{"formula": "S-covered Au(100) at a coverage of 5.9 S atoms/nm², starting from the clean surface", "case": "reaction H2S(g) → S(surface) + H2(g), 1.34 nm² surface cell", "xc": "r2SCAN+rVV10", "remark": "this method missed its lab check; a rebuilt layer, which a real surface needn't reach", "average reaction energy from zero to this coverage [eV]": -0.46}
{"formula": "Ge(100)-(2×1):H,OH (one OH and one H per dimer, every OH on the same side of the row) after substituting F for 3.1 OH per nm²", "case": "reaction OH(surface) + 1/2 F2(g) → F(surface) + 1/2 O2(g) + 1/2 H2(g), 1.28 nm² surface cell", "xc": "HSE06//r2SCAN+rVV10", "remark": "r2SCAN+rVV10 missed its lab check on metals", "average reaction energy from zero to this coverage [eV]": -0.59}
{"formula": "N-covered Ag(111) at a coverage of 6.9 N atoms/nm², starting from the clean surface", "case": "reaction N(g) → N(surface), 0.86 nm² surface cell", "xc": "rev-vdW-DF2//r2SCAN+rVV10", "remark": "r2SCAN+rVV10 missed its lab check; a rebuilt layer, which a real surface needn't reach", "average reaction energy from zero to this coverage [eV]": -2.67}
{"formula": "Br-covered Rh(111) at a coverage of 16.1 Br atoms/nm², starting from the clean surface", "case": "reaction 1/2 Br2(g) → Br(surface), 0.75 nm² surface cell", "xc": "RPBE//r2SCAN+rVV10", "remark": "r2SCAN+rVV10 missed its lab check; a rebuilt layer, which a real surface needn't reach; r2SCAN+rVV10's magnetism here may be an artefact", "average reaction energy from zero to this coverage [eV]": -0.57, "mean energy of reaction for raising the coverage from 12.1 per nm² to this value [eV]": -0.19}
{"formula": "GaN(0001) after 1.9 HCl per nm² adsorb on a surface having three Ga–NH2 and one Ga–NH3 per four top-layer Ga atoms", "case": "reaction HCl(g) → HCl(surface, split or whole), 1.05 nm² surface cell", "xc": "r2SCAN+rVV10", "remark": "not checked against measurements; a rebuilt layer, which a real surface needn't reach; the polar slab has an unscreened field", "average reaction energy from zero to this coverage [eV]": -1.59, "mean energy of reaction for raising the coverage from 1.0 per nm² to this value [eV]": -1.70}
{"formula": "TiO2-terminated (001) face of tetragonal SrTiO3, bare to begin with, after each of 0.8 O per nm² is replaced by 2 Br", "case": "reaction O(surface) + 2 HBr(g) → 2 Br(surface) + H2O(g), 1.21 nm² surface cell", "xc": "r2SCAN+rVV10", "remark": "not checked against measurements", "average reaction energy from zero to this coverage [eV]": -2.22}
{"formula": "HF-treated Al2O3(1-102) (alpha phase, bare before treatment, 8.2 molecules adsorbed per nm²)", "case": "reaction HF(g) → HF(surface, split or whole), 1.22 nm² surface cell", "xc": "r2SCAN+rVV10", "remark": "not checked against measurements", "average reaction energy from zero to this coverage [eV]": -2.24, "mean energy of reaction for raising the coverage from 6.6 per nm² to this value [eV]": -2.23}
{"formula": "initially clean Si(111)-(2×2) adatom–rest-atom surface after adsorption of 10.4 Cl atoms per nm²", "case": "reaction 1/2 Cl2(g) → Cl(surface), 1.53 nm² surface cell", "xc": "rev-vdW-DF2//r2SCAN+rVV10", "remark": "r2SCAN+rVV10 missed its lab check on metals; a rebuilt layer, which a real surface needn't reach", "average reaction energy from zero to this coverage [eV]": -2.31, "mean energy of reaction for raising the coverage from 7.8 per nm² to this value [eV]": -1.74}
{"formula": "initially bare m-ZrO2(-111) after adsorption of 6.8 HBr/nm²", "case": "reaction HBr(g) → HBr(surface, split or whole), 1.33 nm² surface cell", "xc": "HSE06//r2SCAN+rVV10", "remark": "not checked against measurements; a rebuilt layer, which a real surface needn't reach", "mean energy of reaction for raising the coverage from 5.3 per nm² to this value [eV]": -0.15}
{"formula": "originally adsorbate-free NiSi(010) (space group setting Pnma, shortest cell edge b) after an uptake of 0.9 O atoms/nm²", "case": "reaction 1/2 O2(g) → O(surface), 1.13 nm² surface cell", "xc": "rev-vdW-DF2//r2SCAN+rVV10", "remark": "not checked against measurements; a rebuilt layer, which a real surface needn't reach; the starting surface has a lower form", "average reaction energy from zero to this coverage [eV]": -3.53}
{"formula": "H/4H-SiC(11-20) at 18.6 H per nm², starting from the bare surface", "case": "reaction H(g) → H(surface), 1.07 nm² surface cell", "xc": "r2SCAN+rVV10", "remark": "this method missed its lab check on metals; a rebuilt layer, which a real surface needn't reach", "average reaction energy from zero to this coverage [eV]": -3.35}
{"formula": "initially bare CoSi2(111), ending in a Si-Co-Si trilayer, after adsorbing 12.8 Cl per nm²", "case": "reaction HCl(g) → Cl(surface) + 1/2 H2(g), 1.10 nm² cell", "xc": "r2SCAN+rVV10", "remark": "not checked against measurements; a rebuilt layer, which a real surface needn't reach", "average reaction energy from zero to this coverage [eV]": -0.93}
{"formula": "F-covered AlN(0001) having three F atoms for each four uppermost Al, at an adsorbed HF coverage of 4.0 nm⁻²", "case": "reaction HF(g) → HF(surface, split or whole), 1.00 nm² surface cell", "xc": "(RPA+rSE)@PBEsol//r2SCAN+rVV10", "remark": "not checked against measurements; a rebuilt layer, which a real surface needn't reach; the polar slab has an unscreened field", "average reaction energy from zero to this coverage [eV]": -2.24}
{"formula": "hexagonal La2O3(0001), initially bare, with 1.7 O per nm² each replaced by 2 Br", "case": "reaction O(surface) + 2 HBr(g) → 2 Br(surface) + H2O(g), 1.20 nm² surface cell", "xc": "RPBE//r2SCAN+rVV10", "remark": "not checked against measurements", "average reaction energy from zero to this coverage [eV]": -1.91, "mean energy of reaction for raising the coverage from 0.8 per nm² to this value [eV]": -1.99}
{"formula": "formerly bare NbN(100) after exchanging 1.3 N per nm² for F at 3 F per N", "case": "reaction N(surface) + 3/2 F2(g) → 3 F(surface) + 1/2 N2(g), 0.78 nm² surface cell", "xc": "r2SCAN+rVV10", "remark": "not checked against measurements", "average reaction energy from zero to this coverage [eV]": -11.74}
{"formula": "initially bare W(100), after adsorbing 10.0 F per nm²", "case": "reaction 1/2 F2(g) → F(surface), 0.80 nm² cell", "xc": "r2SCAN+rVV10", "remark": "this method missed its lab check; r2SCAN+rVV10's magnetism here may be an artefact", "average reaction energy from zero to this coverage [eV]": -4.76, "mean energy of reaction for raising the coverage from 7.5 per nm² to this value [eV]": -4.66}